Calculations on C15 NaPt2 (Fd-3m) (r2SCAN structure) with LAK + Boltzmann transport with a constant mean free path (remark: not checked against measurements) yield a [ρ(B) − ρ(0)]/ρ(0) (orbital, B ⊥ J, mean of three axes, Bλ = 100 T nm) of 1.5 %, a [ρ(B) − ρ(0)]/ρ(0) (orbital, B ⊥ J, mean of three axes, Bλ = 1000 T nm) of 37 %, a longitudinal orbital magnetoresistance Δρ/ρ at Bℓ = 100 T nm, averaged over three axes of 0.67 % and a longitudinal orbital magnetoresistance Δρ/ρ at Bℓ = 1000 T nm, averaged over three axes of 13 %.

With r2SCAN+SOC + Boltzmann transport with a constant mean free path, we obtain for Zr3Al3C5 (P63/mmc) (r2SCAN structure) (remark: not checked against measurements) a [ρ(B) − ρ(0)]/ρ(0) (orbital, B ⊥ J, mean of three axes, Bλ = 100 T nm) of 6.2 %, a [ρ(B) − ρ(0)]/ρ(0) (orbital, B ⊥ J, mean of three axes, Bλ = 1000 T nm) of 140 %, a longitudinal orbital magnetoresistance Δρ/ρ at Bℓ = 100 T nm, averaged over three axes of 0.024 % and a longitudinal orbital magnetoresistance Δρ/ρ at Bℓ = 1000 T nm, averaged over three axes of 0.83 %.

With r2SCAN + Boltzmann transport with a constant mean free path, we obtain for Ba2PdP3 (P21/c) (relaxed using the r2SCAN functional, a the shortest axis and c the longest) (remark: not checked against measurements; without dispersion, so weakly bound layers or chains may lie too far apart) a [ρ(B) − ρ(0)]/ρ(0) (orbital, B ⊥ J, mean of three axes, Bλ = 100 T nm) of 4.2 %, a [ρ(B) − ρ(0)]/ρ(0) (orbital, B ⊥ J, mean of three axes, Bλ = 1000 T nm) of 87 %, a longitudinal orbital magnetoresistance Δρ/ρ at Bℓ = 100 T nm, averaged over three axes of 2.6 % and a longitudinal orbital magnetoresistance Δρ/ρ at Bℓ = 1000 T nm, averaged over three axes of 41 %.

Calculations on ScAuSi (P-6m2) (r2SCAN structure) with r2SCAN+SOC + Boltzmann transport with a constant mean free path (remark: not checked against measurements) yield a [ρ(B) − ρ(0)]/ρ(0) (orbital, B ⊥ J, mean of three axes, Bλ = 100 T nm) of 1.2 %, a [ρ(B) − ρ(0)]/ρ(0) (orbital, B ⊥ J, mean of three axes, Bλ = 1000 T nm) of 80 %, a longitudinal orbital magnetoresistance Δρ/ρ at Bℓ = 100 T nm, averaged over three axes of 0.11 % and a longitudinal orbital magnetoresistance Δρ/ρ at Bℓ = 1000 T nm, averaged over three axes of 2.4 %.